First-principles data

Crystal & Case & Method & Remark & Result \\
\hline
OH-terminated 4H-SiC(0001) (one OH per surface Si atom) & surface O atom (bonded to Si, and to Ti of the adsorbate; level with the adsorbate-free surface's top heavy atom) beside the adsorbed product of the step O-H* + Ti(NMe2)4 → O-Ti(NMe2)3* + HNMe2, coverage 1.02 × 10¹⁴ cm⁻² & r2SCAN+rVV10 & an idealized termination; the product may have lower forms & d(O–Si) 1.62 Å; interatomic distance of the O-Ti bond (substrate to adsorbate) 1.87 Å \\
zinc-blende Si₀.₅Ge₀.₅ & Oᵢ-Fᵢ pair, ordered alloy, charge state +1, Cs symmetry & RPBE at r2SCAN's lattice & - & bond length r(O–Si) at the defect centre (64-site cell, one-point Brillouin-zone sampling) 1.629 Å; bond length r(F–Si) at the defect centre (64-site cell, one-point Brillouin-zone sampling) 1.693 Å \\